{"formula": "Mg4SSe2Te", "sg": "#39", "xc": "mBJ", "onset energy of strong light absorption (abs. coeff. 10/μm) [eV]": 4.805, "reflectance (589 nm) [%]": 12.88, "refractive index n (λ = 589 nm)": 2.119, "extinction coefficient κ (λ = 589 nm)": 0.000, "refractive index n (λ = 193 nm)": 2.487, "extinction coefficient κ (λ = 193 nm)": 1.763}
{"formula": "GaVO4", "sg": "#88", "xc": "r²SCAN", "remark": "doubtful: a label or description may not fit the structure that was computed", "cell volume per atom [Å^3/atom]": 11.9}